Simulation summary

Calculations on an O atom (in C5H7O2; bonded to C, and to Zr of the surface; one of 2 alike) of reacted acetylacetone (enol) (split into C5H7O2 (on Zr) and H (on O)) on bare monoclinic ZrO2(-111) (coverage 0.75 per nm²) with r2SCAN ΔSCF on r2SCAN+rVV10 geometries (remark: not checked against measurements; other products may be lower) yield an O 1s core-level shift vs. C-bonded O in gaseous Hacac of -0.64 eV, an initial-state part of the O 1s shift (relative to O bonded to C in gaseous Hacac) of 0.77 eV and a final-state (screening) part of the O 1s shift (relative to O bonded to C in gaseous Hacac) of -1.41 eV.
With ωB97M-V//ωB97X-D3(BJ), we obtain for gaseous SnF(dmamp) (name: (1-dimethylamino-2-methyl-2-propoxo)fluorotin) an RMS radius of the vertically ionized orbital of 2.1 Å.
Calculations on acetic acid adsorbed on Mo(110) (clean surface) (supercell area 1.12 nm², p_gas = 10 Pa) with transition-state theory on rev-vdW-DF2//r2SCAN+rVV10 (remark: this method missed its lab check on desorption; the adsorbed molecule has a nearly broken bond) yield a log10 of the equilibrium fractional coverage by the intact molecule at 250 °C, ignoring reactions of 0.0.
Calculations on the C_O defect in ordered Hf0.5Zr0.5O2 (Pc) (ordered alloy, ground-state structure in each charge state) with r2SCAN (remark: not checked against measurements) yield a lowest principal elastic dipole moment at charge +2 and EF = Ev (positive sign: defect expands the lattice) of 3.0 eV, a second-largest principal value of the elastic dipole tensor Pij at q = +2 with the Fermi level at the valence band edge (positive sign for expansion) of 6.1 eV and a highest elastic dipole principal value for the defect with charge +2, Fermi level at the top of the valence band (expansion positive) of 11.8 eV.
With LAK on r2SCAN geometries, we obtain for a Ga atom (bonded to 5 O; 2.27 Å from the defect) at interstitial H (charge -1; as H on metal; nearest metals In at 1.7 Å, Ga at 2.3 Å, In at 3.0 Å, Ga at 3.2 Å and Ga at 3.2 Å) in amorphous indium-gallium oxide (3:1 In:Ga) (remark: such values missed their lab check; a learned potential made the glass; the structure isn't a minimum in HSE06; usually not the lowest form at this charge; includes a lasting rearrangement of the glass) a ⁷¹Ga quadrupolar coupling constant C_Q of -11.0 MHz.
With ωB97M-V//PBE0-D3(BJ), we obtain for the gas-phase reaction TiCp(NMe2)3 + H2 → TiCpH(NMe2)2 + HNMe2 (remark: not checked against measurements) an apparent enthalpy barrier of the single step at 298 K, relative to infinitely separated reactants of 124.6 kJ/mol, a one-step free-energy barrier at T = 298 K and p = 1 bar, measured from the isolated reactants of 166 kJ/mol, a one-step free-energy barrier at T = 500 K and p = 1 bar, measured from the isolated reactants of 194 kJ/mol and a one-step free-energy barrier at T = 700 K and p = 1 bar, measured from the isolated reactants of 222 kJ/mol.
With r2SCAN+rVV10, we obtain for a W atom (bonded to O and 4 Cl, and to 2 Ru of the surface) of intact adsorbed WOCl4 on bare RuAl(110) (coverage 1.00 per nm²) (remark: at best metastable, as a reacted form is lower) an internuclear distance of the tungsten-oxygen bond of 1.80 Å, a W-Cl bond length (min) of 2.32 Å, a max. W-Cl bond distance of 2.68 Å, a min. W-Ru bond length (to surface) of 2.67 Å, a largest W(adsorbate)–Ru(surface) bond distance of 2.91 Å and a vertical position with respect to the top non-H surface atom prior to adsorption of 2.2 Å.
Calculations on the reaction HF(g) → HF(surface, split or whole) on hydroxylated monoclinic HfO2 (001) surface with 7.6 bridging OH/nm², after uptake of 7.6 HF/nm² (periodic surface cell, 1.05 nm² in area) with RPBE//r2SCAN+rVV10 (remark: not checked against measurements; a rebuilt layer, which a real surface needn't reach) yield a coverage-averaged reaction energy, 0 → this coverage of -0.73 eV and an incremental reaction energy, averaged from 5.7 per nm² up to this coverage of -0.51 eV.
Calculations on the gas-phase EI fragmentation pathway GeCl(OH)3 + e⁻ → Ge(OH)3 + Cl⁺ + 2e⁻ with r2SCAN-D4//ωB97X-D3(BJ) (remark: not checked against measurements) yield a thermodynamic threshold (T = 0 K) of 17.05 eV.
Calculations on an O atom (of a hydroxyl; neighbours In at 2.13 Å (which has 6 O), In at 2.18 Å (6 O), In at 2.25 Å (6 O); H at 0.975 Å; 0.98 Å from the defect) at interstitial H (charge +1; as a hydroxyl; nearest metals In at 2.4 Å, In at 2.5 Å, In at 2.6 Å, Ga at 3.1 Å and In at 3.1 Å) in amorphous indium gallium zinc oxide with an atomic ratio of In:Ga:Zn = 3:1:1 with r2SCAN with a full core hole (remark: such values missed their lab check; a learned potential made the glass) yield an O K-edge onset energy relative to that of the same atom in the defect-free cell of 2.43 eV and an O K-edge XANES centroid shift (same atom, with defect minus without) of 1.07 eV.
Calculations on adsorbed CHC on Co/Si-terminated CoSi(100) with optB88-vdW//rev-vdW-DF2 (remark: the same calculation in rev-vdW-DF2 missed its lab check) yield a formation energy (reference species: CH4(g), H2(g)) of 3.22 eV.
Calculations on the Ni solute–vacancy exchange jump into a neighboring Ru site of Ru (P6_3/mmc) (2.64 Å hop along (0.33, 0.67, 0.5) in fractional coordinates) with RPBE (remark: not checked against measurements; not relaxed in its magnetic state) yield an activation barrier for the jump of 1.56 eV.
With RPBE-D3//r2SCAN+rVV10, we obtain for RuCp2 adsorbed on a free monolayer of MoS2, with one top S in 16 missing (non-dissociative adsorption, θ = 0.72 nm⁻²) (remark: not checked against measurements; the gap nearly closes, so it's sensitive to the cell and method) an energy of adsorption, negative when adsorption is favorable of -0.63 eV.
Calculations on wurtzite-type AlN with magnesium substituted on 8.33% and silicon on 8.33% of the cation sites ((0001)-oriented film at +3% biaxial strain, single Al40Mg4Si4N48 special quasirandom structure) with LDA (remark: the same calculation in r2SCAN+rVV10 missed its lab check) yield a thickness coupling coefficient kt² of 18.9 %.
Calculations on OH adsorbed on the clean InP(110) surface (non-dissociative adsorption, θ = 0.68 nm⁻²) with HSE06-D3//r2SCAN+rVV10 (remark: the same calculation in r2SCAN+rVV10 missed its lab check) yield an energy of adsorption, negative when adsorption is favorable of -2.00 eV.
Calculations on the transition state for gas-phase oxidative addition of H2O to RhCl(CO) to give RhH(OH)Cl(CO) (on the triplet surface) with ωB97X-D3(BJ) yield a magnitude of the imaginary vibrational frequency of 955 cm^-1, a Hirshfeld charge of the first reactant fragment of 0.13 e and an excess of spin-up over spin-down electrons on the first reactant's atoms of 1.80.